## mcbirneyite (Cu3V2O8)
r2SCAN+U+rVV10 results
formation enthalpy: -1.62 eV per atom

## Hf36Al18N18S (space group Amm2), no spin
r2SCAN results
formation enthalpy: -1.15 eV per atom

## normal spinel MgIn2S4
r2SCAN results
formation enthalpy: -1.05 eV per atom

## orthorhombic KBaPO4 (space group Pnma)
r2SCAN results
formation enthalpy: -2.90 eV per atom

## AgCuZnSnTe4 (space group I-4)
r2SCAN+rVV10 results
formation enthalpy: -0.23 eV per atom

## hexagonal Rh3Cu2Sb (space group P-62m)
r2SCAN+rVV10 results
formation enthalpy: -0.11 eV per atom

## orthorhombic La4Ni3Ge (space group Pmm2)
r2SCAN results
formation enthalpy: -0.43 eV per atom

## Mg3TiNi2 (space group Fd-3m)
r2SCAN results
formation enthalpy: -0.25 eV per atom

## triclinic Ti2ON2 (space group P1)
r2SCAN results
formation enthalpy: -2.13 eV per atom

## triclinic Sr7Mn4FeSb4O24 (space group P1)
HSE06 results
formation enthalpy: -2.17 eV per atom

## tetragonal YAgBi2 (space group P4/nmm)
vdW-DF-cx results
formation enthalpy: -0.51 eV per atom

## tetragonal Zr8SbSi7O32 (space group I-4)
PBE0 results
formation enthalpy: -3.07 eV per atom

## triclinic MgHg3Cd8S12 (space group P1)
HSEsol results
formation enthalpy: -0.70 eV per atom

## tetragonal Dy5Bi4Te (space group I4/m)
r2SCAN+rVV10 results
formation enthalpy: -1.24 eV per atom

## tetragonal Ru4AlSi3 (space group I4/mmm)
r2SCAN results
formation enthalpy: -0.73 eV per atom

## orthorhombic Sc2MgHf (space group Pmmn)
r2SCAN results
formation enthalpy: 0.10 eV per atom